First-principles data

When Ta5Al3 [#65] is calculated with r2SCAN, the average DOS within approximately ±0.4 eV of the Fermi level is 0.555 states/eV per atom.
We ran r2SCAN+rVV10 on Cr3Ni5 [Cmmm] (remark: doubtful) and found that its average DOS within approximately ±0.4 eV of the Fermi level is 1.038 states/eV per atom, its degree of spin polarisation around E_F is 21.13 % and its maximum local spin moment is 2.614 μB.
We ran r2SCAN+SOC on a Hf-on-Ca substitution (Hf_Ca) (site 2 of 3) in SrCa5Mg4 [#123] (substitution level 1/20) and found that its average DOS within approximately ±0.4 eV of the Fermi level is 0.890 states/eV per atom.
When LaYAl2 [#225] is calculated with HSE12, the average DOS within approximately ±0.4 eV of the Fermi level is 0.270 states/eV per atom.
We ran HSE06 on Ta2NbMo8 [C2/m] and found that its average DOS within approximately ±0.4 eV of the Fermi level is 0.414 states/eV per atom.
We ran PBEsol on a neutral H interstitial in Mn2RhSe4 [P1] (35-atom cell) and found that its average DOS within approximately ±0.4 eV of the Fermi level is 0.612 states/eV per atom, its degree of spin polarisation around E_F is 12.91 % and its maximum local spin moment is 3.179 μB.
When a neutral Ga vacancy in MgScGa [P63/mmc] (36-atom cell) is calculated with r2SCAN, the average DOS within approximately ±0.4 eV of the Fermi level is 0.387 states/eV per atom.
We ran GFN1-xTB (tight binding) on a neutral C antisite on the Si site (C_Si) (site 2 of 2) in NbSi4C5 [#119] (50-atom host supercell) and found that its average DOS within approximately ±0.4 eV of the Fermi level is 0.342 states/eV per atom.
When a Co-on-Ni substitution (Co_Ni) in MgNi2In4 [#166] (substitution level 1/8) is calculated with HSE06, the average DOS within approximately ±0.4 eV of the Fermi level is 0.405 states/eV per atom.
When Zr2NbPt9 [#123] is calculated with SCAN (remark: doubtful: the average over energy may be far from the value at the Fermi level itself, and can even change the other way), the average DOS within approximately ±0.4 eV of the Fermi level is 0.601 states/eV per atom.
When Cu substituting for Ni in LaNi2Al5 [Immm] (1 in 8) is calculated with HSE06, the average DOS within approximately ±0.4 eV of the Fermi level is 0.270 states/eV per atom.
We ran HSEsol on a neutral Ga antisite on the Y site (Ga_Y) (next to 1 O) in Y4AuGaO [#11] (28-atom host supercell) and found that its average DOS within approximately ±0.4 eV of the Fermi level is 0.336 states/eV per atom.
When a Zn-on-Al substitution (Zn_Al) (site 3 of 4) in Ru5Rh2Al7 [#10] (substitution level 1/14) is calculated with HSE06, the average DOS within approximately ±0.4 eV of the Fermi level is 0.437 states/eV per atom.
When W4Mo5 [I4/mmm] is calculated with PBEsol, the average DOS within approximately ±0.4 eV of the Fermi level is 0.587 states/eV per atom.
When a Sr-on-Ca substitution (Sr_Ca) in CaMgLa2 [#123] (substitution level 1/8) is calculated with PBEsol, the average DOS within approximately ±0.4 eV of the Fermi level is 1.245 states/eV per atom.
We ran HSE06 on P substituting for B (site 1 of 3) in YB4 [P4/mbm] (1 in 32) and found that its average DOS within approximately ±0.4 eV of the Fermi level is 0.108 states/eV per atom.